Calculated properties

Calculations on the neutral $\mathrm{v_{Nb}}$ defect (next to 12 Fe and 4 Nb) in AlCoFe$_{7}$Nb$_{3}$ [P3m1] (36-atom cell, from the pure elements) with hybrid DFT (HSE06) (remark: not the ground state; doubtful: it includes the strain energy of another functional's geometry) yield a defect formation energy of 3.12 eV. Calculations on a neutral Al vacancy in Ti2AgAl3 [R-3m] (24-atom cell, from the pure elements) with SevenNet-0 (machine-learned potential) yield a defect formation energy of 1.25 eV. With vdW-DF2, we obtain for the neutral $\mathrm{Va_{Se}}$ defect (site 6 of 7) in V$_{2}$Mo$_{2}$Se$_{7}$Te [Cm] (24-atom cell, from the pure elements) (remark: doubtful: it includes the strain energy of another functional's geometry) a defect formation energy of 1.63 eV. Calculations on a neutral Mo-on-Ni antisite in MoNiCu [P-6m2] (36-atom cell, from the pure elements) with hybrid DFT (HSE06) (remark: doubtful: it includes the strain energy of another functional's geometry) yield a defect formation energy of 1.83 eV. With DFT (r2SCAN), we obtain for the neutral $\mathrm{Ru_{Ga}}$ defect (next to 3 Ru and 6 Sc) in GaRuSc [P$\bar{6}$2m] (27-atom cell, from the pure elements) a defect formation energy of 1.61 eV. With DFT (PBEsol), we obtain for a neutral H interstitial in tetragonal GeS2 [I-42d] (30-atom cell, Ge-rich) a defect formation energy of 1.18 eV. With BEEF-vdW, we obtain for the neutral $\mathrm{v_{La}}$ defect in cubic Laves phase Al$_{2}$La (24-atom cell, Al-rich) a defect formation energy of 0.58 eV. Calculations on the neutral $\mathrm{v_{Ba}}$ defect in PdBaSb$_{2}$ [P2$_{1}$/m] (32-atom cell, from the pure elements) with DFT (r2SCAN) yield a defect formation energy of 3.93 eV. Calculations on the neutral $\mathrm{v_{Pt}}$ defect (12-fold site) in Pt$_{3}$CaP [C2/m] (30-atom cell, from the pure elements) with SevenNet-l3i5 (machine-learned potential) yield a defect formation energy of 1.37 eV. With hybrid DFT (HSE06), we obtain for the neutral $\mathrm{C_{N}}$ defect (site 3 of 3) in Nb$_{2}$Ti$_{2}$CN$_{3}$ [P4mm] (32-atom cell, from the pure elements) (remark: doubtful: it includes the strain energy of another functional's geometry) a defect formation energy of 0.59 eV. With PET-OMat-S (machine-learned potential), we obtain for the neutral $\mathrm{La_{Cu}}$ defect in Al$_{7}$Cu$_{2}$Y$_{2}$La [C2/m] (36-atom cell, from the pure elements) a defect formation energy of 3.06 eV. With MACE-MPA-0 (machine-learned potential), we obtain for the neutral $\mathrm{O_{i}}$ defect in Hf$_{2}$InSc$_{2}$N$_{5}$ [C2/m] (30-atom cell, from the pure elements) a defect formation energy of -1.08 eV. Calculations on the neutral $\mathrm{Zr_{Sb}}$ defect (5-fold site) in PdZr$_{2}$Sb$_{3}$ [P$\bar{4}$m2] (24-atom cell, from the pure elements) with r2SCAN-L (remark: doubtful: it includes the strain energy of another functional's geometry) yield a defect formation energy of 2.25 eV. Calculations on the neutral $\mathrm{v_{Ba}}$ defect (next to 4 Cu and 8 Ge) in CuBa$_{2}$Ge$_{3}$ [Fmmm] (24-atom cell, from the pure elements) with DFT (r2SCAN) yield a defect formation energy of 3.34 eV. With DFT (PBEsol), we obtain for the neutral $\mathrm{Ag_{Pt}}$ defect (next to 4 Pt and 8 Zn) in Zn$_{2}$AgPt$_{3}$ [P4/mmm] (24-atom cell, from the pure elements) a defect formation energy of 0.71 eV. Calculations on the neutral $\mathrm{Va_{Ti}}$ defect (site 1 of 4) in VTi$_{9}$Si$_{6}$ [P312] (32-atom cell, from the pure elements) with hybrid DFT (HSE06) (remark: doubtful: it includes the strain energy of another functional's geometry) yield a defect formation energy of 2.89 eV. Calculations on the neutral $\mathrm{Se_{Pd}}$ defect in BiPdSe [P3m1] (27-atom cell, from the pure elements) with r2SCAN+SOC (remark: doubtful: it includes the strain energy of another functional's geometry) yield a defect formation energy of 0.80 eV. Calculations on the neutral $\mathrm{Co_{Hf}}$ defect (6-fold site) in Co$_{4}$Hf$_{3}$Si$_{4}$ [Immm] (33-atom cell, from the pure elements) with DFT (r2SCAN) (remark: doubtful: it includes the strain energy of another functional's geometry) yield a defect formation energy of 3.08 eV. With DFT (r2SCAN), we obtain for neutral Fe on the Pt site in tetragonal Zr$_{2}$FePtSb$_{2}$ [I-42d] (24-atom supercell, elemental reference states) (remark: doubtful) a defect formation energy of 2.37 eV. Calculations on the neutral $\mathrm{v_{Te}}$ defect (next to 4 Hg) in Hg$_{3}$CdTe$_{4}$ [P$\bar{4}$m2] (32-atom cell, from the pure elements) with PET-MAD-S 1.6 (machine-learned potential) yield a defect formation energy of 1.98 eV. With DFT (PBEsol), we obtain for a neutral Mo vacancy (next to 6 Mo and 2 Ti) in TiMo3 [Cmmm] (36-atom cell, Mo-rich) a defect formation energy of 3.46 eV. With DFT (PBEsol), we obtain for a neutral Ge vacancy in AgCuHgGeSe4 [I-4] (32-atom cell, from the pure elements) a defect formation energy of 2.47 eV. Calculations on the neutral $\mathrm{v_{Ir}}$ defect in IrMoZrHf [F$\bar{4}$3m] (32-atom cell, from the pure elements) with MACE-MPA-0 (machine-learned potential) yield a defect formation energy of 4.07 eV. Calculations on the neutral $\mathrm{v_{In}}$ defect (site 2 of 2) in Al$_{3}$GaIn$_{2}$Sb$_{6}$ [P3m1] (36-atom cell, from the pure elements) with WC (remark: doubtful: it includes the strain energy of another functional's geometry) yield a defect formation energy of 1.85 eV. With TPSS, we obtain for the neutral $\mathrm{v_{Rh}}$ defect in Ga$_{3}$NiRh$_{2}$ [P4/mmm] (24-atom cell, from the pure elements) (remark: doubtful: it includes the strain energy of another functional's geometry) a defect formation energy of 1.52 eV. With r2SCAN+D3(BJ), we obtain for the neutral $\mathrm{S_{V}}$ defect in V$_{2}$WTaS$_{8}$ [P$\bar{6}$m2] (36-atom cell, from the pure elements) (remark: doubtful) a defect formation energy of 5.39 eV. With rVV10, we obtain for the neutral $\mathrm{Hf_{i}}$ defect in TaHf$_{3}$Se$_{8}$ [P$\bar{3}$m1] (36-atom cell, from the pure elements) a defect formation energy of -1.13 eV. With N12, we obtain for the neutral $\mathrm{Co_{Fe}}$ defect (site 1 of 3) in PtCoFe$_{14}$ [Pm$\bar{3}$m] (32-atom cell, from the pure elements) (remark: doubtful: it includes the strain energy of another functional's geometry) a defect formation energy of -0.05 eV. Calculations on the neutral $\mathrm{v_{Se}}$ defect (next to 1 Cd and 3 Zn) in Zn$_{3}$CdS$_{2}$Se$_{2}$ [R3m] (32-atom cell, from the pure elements) with hybrid DFT (HSE06) (remark: doubtful: it includes the strain energy of another functional's geometry) yield a defect formation energy of 3.57 eV. With WC, we obtain for the neutral $\mathrm{H_{i}}$ defect in ZnCd$_{6}$MgSe$_{8}$ [I$\bar{4}$m2] (32-atom cell, from the pure elements) (remark: doubtful: it includes the strain energy of another functional's geometry) a defect formation energy of 1.47 eV. Calculations on the neutral $\mathrm{Mo_{W}}$ defect (site 2 of 3) in Mo$_{6}$W$_{5}$Ta [Immm] (24-atom cell, from the pure elements) with DFT (r2SCAN) yield a defect formation energy of 0.01 eV. With DFT (r2SCAN), we obtain for the neutral $\mathrm{Ag_{Mg}}$ defect in CuAgIrY$_{3}$Mg$_{3}$ [P3] (27-atom cell, from the pure elements) a defect formation energy of 0.00 eV.